Computed values

[r2SCAN meta-GGA] GaMn6CaGe5 in P-6m2: V/N = 15.7 Å3/atom